Calculated properties

## Rb2LiYbF6 (Fm-3m)
DFT-r2SCAN results
field gradient's asymmetry (F): 0.09